First-principles data

GaAlPAs [R3m, no. 160], (112̄0) plane strained biaxially by -0.5% / DFT-PBEsol / lattice constant a 3.921 Å / lattice constant c 19.18 Å / density 3.935 g/cm³ / mean distance to the nearest neighbour 2.378 Å / shortest distance from Ga to its first shell of neighbours 2.355 Å / longest distance from Ga to its first shell of neighbours 2.425 Å
PbSi5C3Ge3 [Pm] / PET-OMat-S (machine-learned potential) / lowest optical phonon at the zone centre (negative if imaginary) 37.40 cm⁻¹
WHfCSi [R3m, no. 160], constrained to the WTiCSi lattice / DFT (r2SCAN) / density of states within about 0.2 eV of the Fermi level 0.477 states/eV per atom / mean Fermi velocity 4.247 10⁵ m/s
SnMgS₂ [P4mm, no. 99], under 4 GPa / DFT (LDA) / volume 20.2 Å³ per atom
Pb2SnNb3O9 [P-3m1] / r2SCAN+rVV10 / density of states within about 0.4 eV of the Fermi level 0.357 states/eV per atom
CeNi₄Cd [F4̄3m, no. 216], uniaxial strain ∥ [001]: -1.5% / DFT-PBE (remark: without LO-TO splitting) / highest zone-center phonon 286 cm⁻¹
YAl₃Ga₂N₆ [P3m1, no. 156], (0001) plane strained biaxially by -3.6% / DFT-PBEsol (remark: without LO-TO splitting) / highest zone-center phonon 772 cm⁻¹
SnGeSi₄P₈ [Pm, no. 6] / optB88-vdW / density of states within about 0.4 eV of the Fermi level 0.166 states/eV per atom